Computed values

amorphous Ta0.71Zr0.18Al0.06Si0.05Ox | r2SCAN+rVV10 (remark: a learned potential made the glass) | harmonic heat capacity (500 K): 0.391 J/(g K) | harmonic heat capacity (600 K): 0.406 J/(g K)